{"formula": "tetragonal MnMoCo2Ni4", "sg": "P4/mmm", "case": "periodic 1/1 multilayer", "xc": "BLYP", "density of states within about 0.4 eV of the Fermi level [states/eV per atom]": 0.969, "spin polarisation near the Fermi level [%]": 5.10, "largest spin moment on one atom [μB]": 2.991}
{"formula": "orthorhombic ordered MoAs0.5P0.5", "sg": "Pmm2", "case": "periodic 1/1 multilayer", "xc": "AM05", "density of states within about 0.4 eV of the Fermi level [states/eV per atom]": 0.450}
{"formula": "hexagonal TaMoC2", "sg": "P-6m2", "case": "periodic 4/4 multilayer", "xc": "r²SCAN", "density of states within about 0.4 eV of the Fermi level [states/eV per atom]": 0.474}
{"formula": "rhombohedral HgBiAs", "sg": "R3m", "xc": "OFR2", "density of states within about 0.4 eV of the Fermi level [states/eV per atom]": 0.306}
{"formula": "monoclinic WNiRh", "sg": "C2/m", "case": "periodic 2/2 multilayer", "xc": "r²SCAN", "density of states within about 0.4 eV of the Fermi level [states/eV per atom]": 0.670}
{"formula": "tetragonal Cu2AuGaSe4", "sg": "I-42m", "xc": "r²SCAN", "density of states within about 0.4 eV of the Fermi level [states/eV per atom]": 0.555}
{"formula": "tetragonal MnFeNi4GaSi", "sg": "P4mm", "case": "periodic 2/2 multilayer", "xc": "GGA-PBEsol", "density of states within about 0.4 eV of the Fermi level [states/eV per atom]": 0.755, "spin polarisation near the Fermi level [%]": -37.87, "largest spin moment on one atom [μB]": 3.201}
{"formula": "tetragonal Ba4GeP", "sg": "P4/mmm", "xc": "HSE", "density of states within about 0.4 eV of the Fermi level [states/eV per atom]": 0.458, "shear modulus (Hill average) [GPa]": 12.74, "Young's modulus (Hill average) [GPa]": 33.03, "elastic constant C11 [GPa]": 43.96, "elastic constant C12 [GPa]": 25.98, "elastic constant C13 [GPa]": 10.89}
{"formula": "rhombohedral BaPd2Ga", "sg": "R-3m", "xc": "GGA-PBEsol", "density of states within about 0.4 eV of the Fermi level [states/eV per atom]": 0.467}
{"formula": "hexagonal TaN", "sg": "P6_3/mmc", "xc": "rev-vdW-DF2", "density of states within about 0.4 eV of the Fermi level [states/eV per atom]": 0.174}
{"formula": "orthorhombic VMoB3", "sg": "Amm2", "case": "periodic 1/1 multilayer", "xc": "GGA-PBEsol", "density of states within about 0.4 eV of the Fermi level [states/eV per atom]": 0.390}
{"formula": "orthorhombic TiCoRhSi", "sg": "Cmme", "case": "periodic 1/1 multilayer", "xc": "GGA-PBEsol", "density of states within about 0.4 eV of the Fermi level [states/eV per atom]": 0.626, "spin polarisation near the Fermi level [%]": 3.51, "largest spin moment on one atom [μB]": 0.099}
{"formula": "tetragonal ZrNb2N", "sg": "P4/nmm", "xc": "AM05", "density of states within about 0.4 eV of the Fermi level [states/eV per atom]": 0.798}
{"formula": "rock-salt GaTe", "sg": "Fm-3m", "xc": "r²SCAN", "density of states within about 0.4 eV of the Fermi level [states/eV per atom]": 0.398}
{"formula": "hexagonal NbTaAl", "sg": "P6_3/mmc", "xc": "GGA-PBEsol", "density of states within about 0.4 eV of the Fermi level [states/eV per atom]": 0.716}
{"formula": "tetragonal NiAu2Zn", "sg": "P4/mmm", "xc": "WC", "density of states within about 0.4 eV of the Fermi level [states/eV per atom]": 0.408}
{"formula": "orthorhombic BaCaCuZn4Ge3", "sg": "Pmm2", "case": "periodic 1/1 multilayer", "xc": "r²SCAN", "density of states within about 0.4 eV of the Fermi level [states/eV per atom]": 0.311}
{"formula": "tetragonal ordered Cd0.5Hg0.5S", "sg": "P4/nmm", "case": "periodic 2/2 multilayer", "xc": "AM05", "density of states within about 0.4 eV of the Fermi level [states/eV per atom]": 0.322}
{"formula": "rock-salt ZrC", "sg": "Fm-3m", "xc": "HSE03", "density of states within about 0.4 eV of the Fermi level [states/eV per atom]": 0.121}
{"formula": "cubic HfPdNiGa", "sg": "F-43m", "xc": "r²SCAN", "density of states within about 0.4 eV of the Fermi level [states/eV per atom]": 0.563}
{"formula": "orthorhombic Ta2Mo2CoIrRh2", "sg": "Pmmm", "case": "periodic 1/1 multilayer", "xc": "r²SCAN", "density of states within about 0.4 eV of the Fermi level [states/eV per atom]": 0.770}
{"formula": "NbRuCoAl", "sg": "F-43m", "xc": "HSE", "density of states within about 0.4 eV of the Fermi level [states/eV per atom]": 0.269, "spin polarisation near the Fermi level [%]": 98.39, "largest spin moment on one atom [μB]": 1.511}
{"formula": "orthorhombic TaSi", "sg": "Pnma", "xc": "LDA", "density of states within about 0.4 eV of the Fermi level [states/eV per atom]": 0.533}
{"formula": "Sc2Rh4Ni2BC", "sg": "P4/mmm", "case": "1 + 1 superlattice", "xc": "r²SCAN", "remark": "doubtful: the average over energy may be far from the value at the Fermi level itself, and can even change the other way", "density of states within about 0.4 eV of the Fermi level [states/eV per atom]": 0.462}